crystal & space group & system & expt. & theory & remark & ΔHf [eV atom⁻¹] \\
\hline
In3GaTe3Se & - & sheet & - & vdW-DF-cx & doubtful: it includes the strain energy of another functional's geometry & -0.2 \\
monoclinic MgCuInTe₃ & Cm & - & - & r2SCAN & - & -0.6 \\
tetragonal Ti₄NiBi₂ & I4/mcm & - & - & HSE06 & doubtful: it includes the strain energy of another functional's geometry & -0.3 \\
hexagonal ScPd₆Pb₂ & P6̄2m & - & - & r²SCAN+rVV10 & - & -0.5 \\
orthorhombic Gd₂ZrO₅ & Cmcm & - & - & SevenNet-l3i5 (machine-learned potential) & - & -3.4 \\
monoclinic Cs₄TeSe₅ & Cm & - & - & WC & doubtful: it includes the strain energy of another functional's geometry & -0.8 \\
SiSb2Te4 & R-3m & - & - & LDA & doubtful: it includes the strain energy of another functional's geometry & 0.0 \\
tetragonal thallium monosulfide & I4/mcm & - & formation enthalpy -52.72 kJ/mol (298 K) & PBEsol & - & -0.2 \\
trigonal NaCuBrI & P3m1 & - & - & AM05 & - & -0.8 \\
tetragonal ZrTi₂C₃ & I4/mmm & - & - & LDA & doubtful: it includes the strain energy of another functional's geometry & -0.8 \\
tetragonal Ca₃MgIn₄ & P4/mmm & - & - & LDA & doubtful: it includes the strain energy of another functional's geometry & -0.5 \\
monoclinic In₃Ga₃S₂Te₄ & Cm & two-dimensional crystal, 1L & - & r²SCAN+D3(BJ) & - & -0.4 \\